{"compound": "CuPd₂Ta", "space_group": "Pmmn", "system": "He interstitial defect", "method": "r2SCAN", "change of the cell's net moment with one He atom added [μB]": 0.00}
{"compound": "AsIrTe", "space_group": "P2₁3", "system": "He interstitial defect", "method": "r2SCAN", "change of the cell's net moment with one He atom added [μB]": 0.00}
{"compound": "rock-salt OSr", "space_group": "Fm3̄m", "system": "He interstitial defect", "method": "r2SCAN", "change of the cell's net moment with one He atom added [μB]": 0.00}
{"compound": "Hf₅N₄", "space_group": "R3̄m", "system": "He interstitial defect", "method": "r2SCAN", "change of the cell's net moment with one He atom added [μB]": 0.00}